{"compound": "Y3Ni2ZnAl3", "space_group": "P-62m", "method": "DFT-r2SCAN", "theoretical band gap E_g [eV]": 0.0}
{"compound": "rubidium niobate (RbNbO3)", "space_group": "R3m", "system": "in the unit cell of KNbO3", "method": "MN15", "theoretical band gap E_g [eV]": 5.4}
{"compound": "V3Co2", "space_group": "C2/c", "system": "in the unit cell of Mn3Co2", "method": "HSEsol", "theoretical band gap E_g [eV]": 0.0}
{"compound": "dimanganese boride (Mn2B)", "space_group": "I4/mcm", "system": "+1.5% axial strain in the [100] direction", "method": "BEEF-vdW", "theoretical band gap E_g [eV]": 0.0, "expt.": "unstrained Mn2B (phase not stated): band gap = 0 eV (a metal, no gap)"}
{"compound": "MgVN2", "space_group": "R-3m", "system": "ferromagnetic (0001) planes stacked antiferromagnetically", "method": "HISS", "remark": "doubtful", "theoretical band gap E_g [eV]": 1.8}
{"compound": "Be2Mg3Se2Te3", "space_group": "R3m", "system": "+1% biaxial strain in the (0001) plane", "method": "B3LYP", "theoretical band gap E_g [eV]": 2.8}
{"compound": "V5Pd", "space_group": "P4/mmm", "system": "+0.8% biaxial strain in the (001) plane", "method": "DFT-PBEsol", "theoretical band gap E_g [eV]": 0.0}
{"compound": "Hf2Mn3Ga", "space_group": "R-3m", "method": "DFT-r2SCAN", "theoretical band gap E_g [eV]": 0.0}
{"compound": "Au2CdSnS4", "space_group": "I-42m", "method": "DFT-HSE06", "theoretical band gap E_g [eV]": 0.3}
{"compound": "V4Pt5Pd", "space_group": "P4/mmm", "method": "DFT-r2SCAN", "theoretical band gap E_g [eV]": 0.0}
{"compound": "MoAu3Te4", "space_group": "P-43m", "system": "in the unit cell of MoCu3Te4", "method": "DFT-HSE06", "theoretical band gap E_g [eV]": 0.0}
{"compound": "strontium hafnate (SrHfO3)", "space_group": "Cmcm", "system": "+2% strain along the [100] axis, no transverse cell relaxation", "method": "mBEEF", "theoretical band gap E_g [eV]": 3.9, "expt.": "unstrained SrHfO3 (cubic perovskite, Pm-3m): band gap = 6.1 eV"}